Simulation summary

| crystal | symmetry | functional | remark | magnetic moment per atom [μB/atom] |
|---|---|---|---|---|
| Sm<sub>2</sub>In<sub>3</sub>Sn<sub>3</sub> | No. 47 | r2SCAN+rVV10 | 4f moments left out | 0.0 |
| Pb<sub>15</sub>Zr<sub>16</sub>WO<sub>48</sub> | No. 1 | r²SCAN | - | 0.0 |
| Cu<sub>16</sub>Cd<sub>7</sub>CoSn<sub>8</sub>Te<sub>16</sub>S<sub>16</sub> | No. 42 | r2SCAN+rVV10 | - | 0.0 |
| OsBe<sub>4</sub>Cd<sub>3</sub>Sn<sub>8</sub>P<sub>16</sub> | No. 82 | r²SCAN | - | 0.0 |
| KPrMo<sub>2</sub>O<sub>8</sub> | No. 15 | HSEsol | 4f moments left out | 0.0 |
| Ca<sub>2</sub>MnSi<sub>2</sub>O<sub>7</sub> | No. 113 | HSE06 | - | 0.0 |
| MnGe<sub>3</sub>S<sub>8</sub>F<sub>48</sub> | No. 12 | r2SCAN+rVV10 | the magnetic order is undecided | 0.1 |
| Ag<sub>2</sub>CdSiSe<sub>2</sub>S<sub>2</sub> | No. 5 | r²SCAN | - | 0.0 |
| Sr<sub>3</sub>Cu<sub>3</sub>Zn | No. 63 | r²SCAN | - | 0.0 |
| CaWO<sub>4</sub> | No. 88 | HSE06 | - | 0.0 |
| Cu3In2GaSe6 | C2 | r2SCAN+rVV10 | - | 0.0 |
| Cu<sub>2</sub>Ga<sub>2</sub>Te<sub>3</sub>Se | No. 5 | r²SCAN | - | 0.0 |